First-principles data

1. Ca$_2$Al$_2$Se$_5$ (P-3m1), neutral calcium vacancy (VCa), supercell of 36 atoms: optB88-vdW (remark: doubtful) cell spin magnetic moment 0.208 μB, largest atomic spin magnetic moment 0.116 μB
2. wolframite-type ScTaO4 (P2/c), H substituting for O (next to 2 Sc and 1 Ta), 1 in 16: r²SCAN+D3(BJ) cell spin magnetic moment 1 μB
3. Cs4CdNi3F12 (R-3m), neutral Cs vacancy (site 2 of 2), 40-atom cell: r2SCAN cell spin magnetic moment 13 μB, largest atomic spin magnetic moment 1.977 μB
4. ordered Cd$_{0.75}$Zn$_{0.25}$O (Pmn2$_1$), gold atom occupying a cadmium lattice site (AuCd) (site 1 of 2), sublattice concentration 1/12: r²SCAN+D4 cell spin magnetic moment 1 μB, largest atomic spin magnetic moment 0.300 μB
5. ordered Cd$_{0.25}$Zn$_{0.75}$Se (Pmm2), neutral zinc vacancy (VZn) (site 1 of 2), supercell of 32 atoms: LDA (remark: doubtful: the moment doesn't fit the electron count, so bands are partly filled on this k-mesh) cell spin magnetic moment 0.839 μB, largest atomic spin magnetic moment 0.179 μB
6. Ba$_2$CaSnSe$_4$ (P2/m), indium atom occupying a tin lattice site (InSn), sublattice concentration 1/4: r2SCAN cell spin magnetic moment 1 μB, largest atomic spin magnetic moment 0.337 μB
7. Sb$_2$AsS$_2$ (C2/m), manganese atom occupying an antimony lattice site (MnSb) (3-fold site), sublattice concentration 1/12: r²SCAN+rVV10 cell spin magnetic moment 4 μB, largest atomic spin magnetic moment 4.168 μB
8. Be$_5$Zn$_5$S$_8$Te$_2$ (Cm), copper atom occupying a zinc lattice site (CuZn) (site 3 of 5), sublattice concentration 1/10: r2SCAN (remark: doubtful) cell spin magnetic moment 0.331 μB, largest atomic spin magnetic moment 0.048 μB
9. CdHgS2 (R-3m), Au substituting for Hg, 1 in 7: r2SCAN (remark: doubtful) cell spin magnetic moment 0.333 μB, largest atomic spin magnetic moment 0.046 μB
10. scheelite-type HfGeO$_4$, iridium atom occupying a germanium lattice site (IrGe), 12.5% Ir substitution: mTASK cell spin magnetic moment 1 μB, largest atomic spin magnetic moment 0.715 μB
11. CuAu-ordered CuAlSe2 (P-4m2), Ni substituting for Cu, 1 in 8: PBEsol+SOC cell spin magnetic moment 0.943 μB, largest atomic spin magnetic moment 0.476 μB, maximum absolute local orbital moment 0.074 μB
12. 4H-SnS2 (P63mc), Ca substituting for Sn, 1 in 8: r²SCAN+rVV10 (remark: doubtful) cell spin magnetic moment 1.56 μB, largest atomic spin magnetic moment 0.171 μB
13. Sc$_2$In$_3$GaN$_6$ (C2/m), neutral indium vacancy (VIn) (site 2 of 2), supercell of 36 atoms: r²SCAN+rVV10 cell spin magnetic moment 2.988 μB, largest atomic spin magnetic moment 0.305 μB
14. UCoO$_4$ (Imma), iron atom occupying a cobalt lattice site (FeCo), sublattice concentration 1/4: PBEsol+SOC cell spin magnetic moment 12.98 μB, largest atomic spin magnetic moment 3.628 μB, maximum absolute local orbital moment 0.189 μB
15. CdCrF$_6$ (R-3), gallium atom occupying a cadmium lattice site (GaCd), sublattice concentration 1/4: LDA+U cell spin magnetic moment 9 μB, largest atomic spin magnetic moment 2.283 μB
16. ordered Ga$_{0.875}$Al$_{0.125}$As (Cm), neutral arsenic vacancy (VAs) (site 8 of 8), supercell of 48 atoms: SCAN+rVV10 (remark: doubtful) cell spin magnetic moment 0.375 μB, largest atomic spin magnetic moment 0.048 μB
17. anorpiment (As$_2$S$_3$) (P-1), lead atom occupying an arsenic lattice site (PbAs) (site 1 of 4), sublattice concentration 1/16: MS-B86bl (remark: doubtful) cell spin magnetic moment 0.498 μB, largest atomic spin magnetic moment 0.058 μB
18. MoOCl$_4$ (I4), niobium atom occupying a molybdenum lattice site (NbMo), sublattice concentration 1/4: vdW-DF-cx cell spin magnetic moment 0.970 μB, largest atomic spin magnetic moment 0.131 μB
19. La$_3$FeO$_6$ (Cmc2$_1$), nitrogen atom occupying an oxygen lattice site (NO) (site 3 of 4), 8.33% N substitution: LDA cell spin magnetic moment 9 μB, largest atomic spin magnetic moment 3.893 μB
20. Cu3Au-type Pt$_3$Sn, nickel atom occupying a tin lattice site (NiSn), sublattice concentration 1/8: HSE06 (remark: doubtful) cell spin magnetic moment 3.615 μB
21. Ga3PAs2 (P3m1), neutral As vacancy (site 1 of 4), 36-atom cell: r²SCAN+D3(BJ) (remark: doubtful) cell spin magnetic moment 0.960 μB, largest atomic spin magnetic moment 0.099 μB
22. karrooite (MgTi$_2$O$_5$) (Cmcm), vanadium atom occupying a titanium lattice site, sublattice concentration 1/12: r2SCAN cell spin magnetic moment 1 μB, largest atomic spin magnetic moment 0.774 μB
23. CsCdCl$_2$Br (P4/mmm), neutral cesium vacancy (VCs), supercell of 40 atoms: r²SCAN+D3(BJ) (remark: doubtful: the moment doesn't fit the electron count, so bands are partly filled on this k-mesh) cell spin magnetic moment 0.895 μB, largest atomic spin magnetic moment 0.050 μB
24. double perovskite Sr$_2$CaMoO$_6$, silver atom occupying a calcium lattice site (AgCa), sublattice concentration 1/4: r2SCAN cell spin magnetic moment 1 μB, largest atomic spin magnetic moment 0.441 μB